formula, system, theory, remark, "common logarithm of the rate constant of the back reaction in s⁻¹ per site, at 300 °C and unit coverages"
the reaction Ru(cymene)(chd)* + O* → Ru(cyclo[CH2CHCHCHCHCH])(cymene)* + OH* on Ru(10-11), "chd: 1,3-cyclohexadiene, cymene: p-cymene", harmonic transition-state theory on r²SCAN+rVV10//rev-vdW-DF2, "the same calculation in rev-vdW-DF2 missed its lab check on barriers; an adsorbate's ring lies on the surface, and has nearly left its metal", -32.1
"H abstraction, Mo((CH3)3CN)2(N(CH3)2)2(ads) → Mo((CH3)3CN)2(CH3NCH2)(N(CH3)2)(ads) + H(ads), on Mo(110) with 24.0 B atoms/nm² preadsorbed", simulation cell of 1.75 nm² in the surface plane, harmonic transition-state theory on RPBE//rev-vdW-DF2, "the search may have missed a lower arrangement of the layer; the products may have a lower form, or attract", 9.1
the reaction Rh(EtCp)(CO)2* → Rh(CO)2* + (EtCp)* on Rh(111), -, harmonic transition-state theory on r²SCAN+rVV10//rev-vdW-DF2, the same calculation in rev-vdW-DF2 missed its lab check on barriers; a ligand is bound by another atom than usual; it probably has a faster way to split; DFT didn't follow the whole path; the slab's lower magnetic state isn't used, 3.5